Mg2Pd5Pt in Pbam | r2SCAN | small-sphere absorption in water over the 400–700 nm range: 17 μm²/μm³ | small-sphere absorption in water over the 700–1350 nm range: 4.7 μm²/μm³
Pt3In2Sn in Cmcm | r2SCAN | small-sphere absorption in water over the 400–700 nm range: 19 μm²/μm³ | small-sphere absorption in water over the 700–1350 nm range: 6.6 μm²/μm³
La3MgO in Pmmm | r²SCAN+rVV10 | small-sphere absorption in water over the 400–700 nm range: 28 μm²/μm³ | small-sphere absorption in water over the 700–1350 nm range: 5.6 μm²/μm³
La5As4Br in I4/m | r²SCAN+rVV10 | small-sphere absorption in water over the 400–700 nm range: 9.5 μm²/μm³ | small-sphere absorption in water over the 700–1350 nm range: 15 μm²/μm³
LaScPd5Si2 in P4/mmm | r2SCAN | small-sphere absorption in water over the 400–700 nm range: 18 μm²/μm³ | small-sphere absorption in water over the 700–1350 nm range: 4.4 μm²/μm³
LaFeAl3 in Pm-3m | r2SCAN | small-sphere absorption in water over the 400–700 nm range: 11 μm²/μm³ | small-sphere absorption in water over the 700–1350 nm range: 4.4 μm²/μm³
MgRhAu in Cm | r2SCAN | small-sphere absorption in water over the 400–700 nm range: 18 μm²/μm³ | small-sphere absorption in water over the 700–1350 nm range: 5.6 μm²/μm³
La2Pd3GeSi4 in P-4m2 | r2SCAN | small-sphere absorption in water over the 400–700 nm range: 16 μm²/μm³ | small-sphere absorption in water over the 700–1350 nm range: 5.7 μm²/μm³
SrYS2 in P4/mmm | r2SCAN | small-sphere absorption in water over the 400–700 nm range: 15 μm²/μm³ | small-sphere absorption in water over the 700–1350 nm range: 38 μm²/μm³
Sc3ZnN in Pm-3m | r2SCAN | small-sphere absorption in water over the 400–700 nm range: 16 μm²/μm³ | small-sphere absorption in water over the 700–1350 nm range: 4.5 μm²/μm³
TiMnB4 in P6/mmm | r2SCAN | small-sphere absorption in water over the 400–700 nm range: 16 μm²/μm³ | small-sphere absorption in water over the 700–1350 nm range: 4.6 μm²/μm³
LaPdIn5 in P4/mmm | r2SCAN | small-sphere absorption in water over the 400–700 nm range: 16 μm²/μm³ | small-sphere absorption in water over the 700–1350 nm range: 4.2 μm²/μm³
Pd6Si in Cmcm | r2SCAN | small-sphere absorption in water over the 400–700 nm range: 16 μm²/μm³ | small-sphere absorption in water over the 700–1350 nm range: 4.2 μm²/μm³
Ti2Cu3Al3 in Pmmm | r2SCAN | small-sphere absorption in water over the 400–700 nm range: 17 μm²/μm³ | small-sphere absorption in water over the 700–1350 nm range: 7.0 μm²/μm³
Sc8P3NSe4 in R-3m | r2SCAN | small-sphere absorption in water over the 400–700 nm range: 12 μm²/μm³ | small-sphere absorption in water over the 700–1350 nm range: 14 μm²/μm³
PtAuSe4 in C2/m | r²SCAN+rVV10 | small-sphere absorption in water over the 400–700 nm range: 16 μm²/μm³ | small-sphere absorption in water over the 700–1350 nm range: 3.4 μm²/μm³
LaNi3Pd2 in P6/mmm | r2SCAN | small-sphere absorption in water over the 400–700 nm range: 16 μm²/μm³ | small-sphere absorption in water over the 700–1350 nm range: 4.4 μm²/μm³
Ta2WSi6 in C222 | r2SCAN | small-sphere absorption in water over the 400–700 nm range: 6.3 μm²/μm³ | small-sphere absorption in water over the 700–1350 nm range: 3.1 μm²/μm³
Li4Pd2TlGe in P-4m2 | r2SCAN | small-sphere absorption in water over the 400–700 nm range: 46 μm²/μm³ | small-sphere absorption in water over the 700–1350 nm range: 2.0 μm²/μm³
SrLaNi4 in F-43m | r2SCAN | small-sphere absorption in water over the 400–700 nm range: 15 μm²/μm³ | small-sphere absorption in water over the 700–1350 nm range: 4.3 μm²/μm³
TaRh6Pt5 in Cmmm | r2SCAN | small-sphere absorption in water over the 400–700 nm range: 9.6 μm²/μm³ | small-sphere absorption in water over the 700–1350 nm range: 2.3 μm²/μm³
ZrNi4In in F-43m | r2SCAN | small-sphere absorption in water over the 400–700 nm range: 14 μm²/μm³ | small-sphere absorption in water over the 700–1350 nm range: 4.6 μm²/μm³
DyAlGe in Cmcm | r2SCAN | small-sphere absorption in water over the 400–700 nm range: 11 μm²/μm³ | small-sphere absorption in water over the 700–1350 nm range: 4.4 μm²/μm³
LaScPd2Ge2 in P-3m1 | r2SCAN | small-sphere absorption in water over the 400–700 nm range: 15 μm²/μm³ | small-sphere absorption in water over the 700–1350 nm range: 8.7 μm²/μm³